Simulation summary

r2SCAN+rVV10 predicts that the reaction O-H* + MoO2Cl2 → O-MoO2Cl* + HCl at a full inhibitor layer of acetylacetone (enol) (bound by Hacac + OH* → C5H7O2* + H2O; 3.6 per nm²), less one molecule per cell, on amorphous Al2O3 with 7.2 OH per nm² (1.11 nm² cell) (remark: not checked against measurements; one patch of a glass that a learned potential made; the slab has a lower form; the top may be a constrained point on the way into the layer) has an apparent barrier (transition state vs. separated reactants) of -0.19 eV.
r2SCAN-D4/SMD//B3LYP-D4 predicts that the wet-etch step in which aqueous H₃O⁺ breaks the Si-Br bond of SiH₂(SiH₃)-Br (a model cluster for silicon previously etched with a halogen) by acid hydrolysis (3 further explicit waters, etchant at 1 mol/L, associative path) (remark: this method missed its lab check; rough, as its top isn't a saddle; probably too high, as the hydronium must stay beside the bond) has an activation free energy at 25 °C (largest rise from the reactants or any earlier minimum) of 55.0 kJ mol⁻¹ and a log10 of the reaction rate per bond in 1/s from the Eyring equation at 25 °C with 1 M etchant of 3.2.
scalar-relativistic LDA predicts that the isolated neutral Rb–Pb diatomic system (lowest electronic state found, relative to the separate atoms) (remark: not checked against measurements; lacks spin-orbit coupling, which matters here) has a pair interaction energy at an interatomic distance of 1.8 Å of 13.27 eV, a pair interaction energy at an interatomic distance of 2 Å of 6.265 eV, a pair interaction energy at an interatomic distance of 2.2 Å of 2.756 eV, a pair interaction energy at an interatomic distance of 2.4 Å of 0.871 eV, a pair interaction energy at an interatomic distance of 2.6 Å of -0.351 eV and a pair interaction energy at an interatomic distance of 2.8 Å of -1.010 eV.
r2SCAN+rVV10 predicts that the reaction Si-O + HCl → Si-Cl + H-O of one molecule with one Si-O bond in OSG (SiCOH) with a Si-CH₂-Si to Si-O-Si ratio of 1:3 (Si₃₂C₁₆O₄₈H₃₂ cell) (at one 1.63 Å bond picked for a low product, with the attacked Si bonded to 3 O and 1 C, and the leaving O to 2 Si at an angle of 148° to the bond, before the molecule comes) (remark: the glass is a bond-switching model) has a Bader atomic charge Q of the attacked silicon centre of 3.15 e and a Bader effective charge of the departing O atom of -1.65 e.
r2SCAN with half a core hole predicts that an O atom (of a hydroxyl; neighbours In at 2.18 Å (which has 6 O), In at 2.21 Å (5 O), In at 2.24 Å (6 O); H at 0.988 Å; 0.99 Å from the defect) at interstitial H (charge +1; as a hydroxyl; nearest metals In at 2.5 Å, In at 2.6 Å, In at 2.8 Å, In at 2.9 Å and In at 2.9 Å) in amorphous In-Ga-O with In:Ga = 3:1 (1 eV broadening, energy scale calibrated to ZnO's measured peak) (remark: not checked against measurements; a learned potential made the glass) has an O K-edge absorption cross section at the 1st of 2 peaks of 1.04 Mb and an O K-edge XANES peak height (absolute cross section, 2nd of 2 peaks) of 1.28 Mb.
r2SCAN+rVV10 predicts that benzene adsorbed on α-cristobalite SiO2(101) with 4.9 single silanols per nm² (coverage 0.61 per nm², intact) has a net QTAIM charge of the adsorbate of 0.04 e and a vacuum level shift upon adsorption of -0.19 eV.
PBEsol (partly with r2SCAN force constants) + T-matrix and Boltzmann transport gives interstitial Ni in wurtzite GaN (P63mc) (charge +2, 2 unpaired electrons, no free-carrier scattering, averaged over directions) (remark: the same calculation in r2SCAN missed its lab check on dopants that give free carriers; the defect's scattering is probably a little low; leaves out scattering by the defect's spin or reorientation) a phononic thermal conductivity at room temperature with 1 × 10¹⁷ defects per cubic centimeter of 224 W m-1 K-1, a phononic thermal conductivity at room temperature with 1 × 10¹⁸ defects per cubic centimeter of 220 W m-1 K-1, a κ_lat(300 K) at a defect concentration of 1×10¹⁹ cm⁻³ of 189 W m-1 K-1, a lattice thermal conductivity κL (300 K, 1e20 defects/cm³) of 105 W m-1 K-1 and a lattice thermal conductivity (LTC) with 1 × 10^21 defects/cm^3 at room temperature of 42.4 W m-1 K-1.
ωB97M-V//ωB97X-D3(BJ) predicts that the gas-phase dissociative electron attachment e⁻ + Pb(OH) → Pb + OH⁻ (remark: not checked against measurements; an atom's spin-orbit lowering may be too small) has an Eth (thermochemical, 0 K) of 1.13 eV.
B2GP-PLYP-D3(BJ)//ωB97X-D3(BJ) gives the gas-phase dissociative ionization e⁻ + Ir(C5Me5)(C2H4) → Ir(C5Me5) + C2H4⁺ + 2 e⁻ (remark: not checked against measurements; a ground state's spin is unsure) an Eth (thermochemical, 0 K) of 13.47 eV.
ωB97X-D3(BJ) gives the transition state of the gas-phase reaction Hf(CH3O)(MeCp)2(CH3) + B(OH)(OSiH3)2 → Hf(OB(OSiH3)2)(MeCp)2(CH3) + CH3OH (singlet path; second reactant: a molecular model of boron's hydroxyl; surface modeled: silica) an imaginary frequency ν‡ (absolute value) of 321 cm-1 and a Σq_Hirshfeld (atoms of reactant 1) of 0.11 e.
r2SCAN gives the V_Ge–S_Ge complex in diamond-cubic Ge (at the measured lattice, charge -2) an avg. Bader charge (3 Ge sites, 2.7 Å from defect center) of 0.09 e, an avg. Bader charge (3 Ge sites, 3.1 Å from defect center) of 0.24 e, an avg. Bader charge (6 Ge sites, 4.1 Å from defect center) of -0.02 e and an avg. Bader charge (3 Ge sites, 5.0 Å from defect center) of -0.03 e.
a collision-limit estimate on ωB97M(2)//PBE0-D3(BJ) with Lindemann falloff predicts that the gas-phase reaction MoOCl → MoCl + O (remark: not checked against measurements) has a decadic logarithm of the maximum rate coefficient in s⁻¹ at 300 °C in 100 Pa of N₂ of -47.3.